DFT results

PET-OMat-S (machine-learned potential) predicts that K₂HfMoO₆ (P4/mmm, No. 123) has a volume of 13.4 Å³ per atom.